Calculated properties

| Crystal | Space group | Case | Functional | Nuclear quadrupole coupling constant (NQCC) of gallium-69 [MHz] | N↑ − N↓ in the atom's Voronoi cell [electrons] |
|---|---|---|---|---|---|
| wurtzite GaN | P63mc, no. 186 | Ca_{Ga}-F_{i} pair, charge -1, spin 1/2, about C1 symmetry, nucleus: Ga with 4 N at 1.95 to 2.04 Å and 1 F at 2.00 Å, 2.04 Å from the atom with the most spin | PBEsol on HSE06 geometries | 19.7 | -0.003 |